{"compound": "Tl2HgSnTe4", "space_group": "I-42m", "method": "WC", "calculated energy band gap [eV]": 0.19}
{"compound": "YPtAg(010) slab", "space_group": "Cmcm, no. 63", "system": "4.8 Å thin film", "method": "BEEF-vdW", "density of electronic states g(E) within roughly 0.2 eV on either side of the Fermi level [states/eV per atom]": 0.501}
{"compound": "Rb2PdBrCl2I", "space_group": "Amm2, no. 38", "method": "r2SCAN", "enthalpy of formation [eV/atom]": -1.49}
{"compound": "In2Ga2P3As", "space_group": "Pm", "system": "neutral Ga-on-P antisite (site 3 of 6), 32-atom cell, from the pure elements", "method": "HSE06", "remark": "doubtful: it includes the strain energy of another functional's geometry", "E_form [eV]": 2.62}
{"compound": "MoReS3Se", "space_group": "Cm, no. 8", "system": "atomically thin sheet, N = 3 layers", "method": "optPBE-vdW", "remark": "doubtful", "electron work function [eV]": 4.37}
{"compound": "Sr2Cu", "space_group": "Pnma, no. 62", "method": "r2SCAN+SOC", "density of electronic states g(E) within roughly 0.4 eV on either side of the Fermi level [states/eV per atom]": 0.819}
{"compound": "Sc2SnO2(100) slab", "space_group": "I4/mmm, no. 139", "system": "7.1 Å thin film", "method": "PBEsol", "electron work function [eV]": 3.16}
{"compound": "YGaAl2", "space_group": "P4/mmm, no. 123", "system": "Tl at the Al position (TlAl), 1 out of 16", "method": "r2SCAN+rVV10", "energy of substitution [eV]": 0.51}